Calculated properties

substitutional N at the O site in amorphous InGaZnO4 quenched at 3 K/ps (at an O site originally bonded to Ga at 1.89 Å, Ga at 1.89 Å, Ga at 1.92 Å) was studied in r²SCAN (remark: a learned potential made the glass; not checked against measurements, and a related check on crystals missed; a single hole may be bound too weakly; one site in one model; includes a lasting rearrangement of the glass), where its E_c − ε(+1/0) equals 0.46 eV, its E_c − ε(0/-1) equals 0.87 eV, its ε(+1/0) − E_v equals 0.97 eV and its ε(0/-1) − E_v equals 0.56 eV.